DFT results

Crystal; Symmetry; System; Functional; Remark; Magnetic moment [μB per atom]
MnFePtNi; R3m, no. 160; (11-20) facet, 8.0 Å thick film; r2SCAN meta-GGA; not the ground state; 1.9
L12-ordered Fe3Pd; -; -; DFT (PBEsol); -; 2.1
Co2Cu2Al; I4/mmm; (001) surface, 7.3 Å film; DFT (PBE); -; 0.3
NiFe; R-3m; (11-20) surface, 6.3 Å film; DFT (PBE); -; 1.7